Computed values

formula, system, method, remark, log10 of the uptake rate ratio of Mo(110) to AlN at 250 °C, log10 of the uptake rate ratio of Mo(110) to AlN at 400 °C, log10 of the uptake rate ratio of Mo(110) to AlN at 550 °C
bare Mo(110) vs. AlN(0001) with θ(NH2) = 0.75 and θ(NH3) = 0.25 per top Al atom, "initial uptake of MoF6 with no inhibitor, under 10 Pa of precursor", transition-state theory on rev-vdW-DF2//r2SCAN+rVV10 (no better than guessing on published processes), "this method missed its lab check on sticking probabilities; first steps on ideal surfaces, not a film's selectivity; this approach missed its lab check on selectivity; uptake on AlN may be too low; uptake on Mo(110) may be too high", 7.5, 6.9, 6.4